First-principles data

When substitutional Ba on the Hf site next to substitutional Ba on the Hf site in monoclinic HfO2 (charge 0, on the O site with 3 Hf at 2.04 to 2.14 Å, atom: Hf with 8 O at 2.03 to 2.64 Å, 2.6 Å from the defect) is calculated with r2SCAN ΔSCF (remark: such values missed their lab check, which had only other elements; the frozen core may make Hf's shifts 10 to 20% too large), the change in hafnium 4f binding energy from its perfect-crystal value is -0.08 eV, the initial-state term of ΔE_B(Hf 4f) (defective minus perfect crystal) is -0.07 eV and the final-state term of the Hf 4f CLS (referenced to the defect-free bulk) is -0.01 eV.